- H_O (one H on an O site) in amorphous In-Hf-Zn oxide with In:Hf:Zn = 3:1:2, charge -1, H coordinated by Zn at 1.55 Å and Hf at 2.42 Å, nearest-neighbour O of H at 2.37 Å: r2SCAN (remark: a learned potential made the glass; this method's wavenumbers just missed their lab check) top harmonic frequency among the H vibrations 1788 cm^-1, Q_B(H) -0.43 e
- a-In-Si-O (In:Si = 14:1) containing an H_i defect, charge q = -1, H threefold coordinated to In at 1.90, 2.03 and 2.20 Å, with its closest O 2.29 Å away: r2SCAN (remark: a learned potential made the glass; this method's wavenumbers just missed their lab check) top harmonic frequency among the H vibrations 1423 cm^-1, Q_B(H) -0.48 e
- interstitial H in amorphous Sn-Zn oxide (Sn:Zn = 2:1), charge -1, with H bonded to Sn at 1.73 Å, and 2.49 Å from the nearest O: r2SCAN (remark: a learned potential made the glass; this method's wavenumbers just missed their lab check) top harmonic frequency among the H vibrations 1816 cm^-1, Q_B(H) -0.34 e
- a-In-Zn-O (In:Zn = 1:1) containing an H_i defect, charge -1, H coordinated by Zn at 1.73 Å and In at 1.92 Å, nearest-neighbour O of H at 2.78 Å: r2SCAN (remark: a learned potential made the glass; this method's wavenumbers just missed their lab check) top harmonic frequency among the H vibrations 1421 cm^-1
- H-occupied O vacancy in amorphous In-Mg oxide with In:Mg = 5:1, H bound to a pair of In atoms at distances of 1.90 and 2.43 Å, q = +1, no O closer to H than the one at 2.61 Å: r2SCAN (remark: a learned potential made the glass; this method's wavenumbers just missed their lab check) top harmonic frequency among the H vibrations 1258 cm^-1, Q_B(H) -0.51 e
- an O vacancy holding one H in amorphous In-Sn-Zn oxide (In:Sn:Zn = 1:1:1), charge -1, with H bonded to Zn at 1.62 Å, Zn at 1.94 Å, and 2.64 Å from the nearest O: r2SCAN (remark: a learned potential made the glass; this method's wavenumbers just missed their lab check) top harmonic frequency among the H vibrations 1558 cm^-1, Q_B(H) -0.44 e
- an O vacancy holding one H in amorphous In-Ga-Mg oxide (In:Ga:Mg = 1:1:1), charge +1, with H bonded to Ga at 1.61 Å, In at 2.15 Å, and 2.68 Å from the nearest O: r2SCAN (remark: a learned potential made the glass; this method's wavenumbers just missed their lab check) top harmonic frequency among the H vibrations 1728 cm^-1, Q_B(H) -0.46 e